DFT results

r²SCAN run on Pd₆Au₃Al (P2₁/m) finished: avg. Bader vol. (Pd) = 16.1 Å^3, avg. Bader vol. (Au) = 17.6 Å^3, avg. Bader vol. (Al) = 5.9 Å^3
r²SCAN run on Nb2CrB2 (P4/mbm) finished: unscreened Drude plasma energy = 2.93 eV, smallest eigenvalue of the unscreened plasma frequency tensor = 2.79 eV, position of the lowest plasmon resonance = 22.63 eV, opaque-surface solar absorptance α_sol = 42 %, luminous transmittance T_lum for a 10 nm thin film = 18 %, bandwidth of hyperbolic dispersion = 0.00 eV